Simulation summary

| Crystal | System | Method | Remark | net Bader charge on the atoms originating from the gas, with the products adsorbed [e] |
|---|---|---|---|---|
| hydroxylated α-Al2O3(1-102) slab with a terminal OH density of 4.1 nm⁻² and a bridging OH density of 4.1 nm⁻² | etch step HF(g) → F (on 1 Al) + H (on 1 O) (HF splitting its H-F bond, starting over Al and O), 1.22 nm² cell | r2SCAN+rVV10 | charges from the smooth valence density | -0.20 |